DFT results

| Formula | Symmetry | Method | Volume [Å³/atom] |
|---|---|---|---|
| La₂FeRhSi₄ | Amm2, orthorhombic | r²SCAN | 18.9 |
| Ti4AuZn | P4/mmm | r²SCAN | 16.5 |
| AuScSnS₃ | Cmcm, orthorhombic | r²SCAN | 22.4 |
| Sc4NiRu2 | R-3m | r²SCAN | 18.1 |
| K₃MnS₃ | P2₁/c, monoclinic | r2SCAN+rVV10 | 27.0 |
| Ba₂Mg₃Ga₂ | C2/m, monoclinic | r²SCAN | 30.2 |
| Bi₂ScO₆ | P321, trigonal | r²SCAN | 13.4 |
| La₃In₅O₁₂ | Ia3̄d, cubic | r²SCAN | 14.9 |
| NaBaBiHfO₆ | F4̄3m, cubic | r²SCAN | 14.3 |
| Ti₂Ir | Cmcm, orthorhombic | r²SCAN | 15.2 |
| Ni₂ScGeO₆ | P1, triclinic | r2SCAN+U | 10.0 |
| FePd₄Au₅ | C2/m, monoclinic | r²SCAN | 16.0 |
| HgSc(CO₃)₂ | P1̄, triclinic | r²SCAN | 12.3 |
| RuPdZnSn | Pmmm, orthorhombic | r²SCAN | 15.4 |
| silver tungsten sulfide | I4̄2m, tetragonal | r2SCAN+rVV10 | 23.9 |
| Sc₃Rh₅ | Cmmm, orthorhombic | r²SCAN | 15.7 |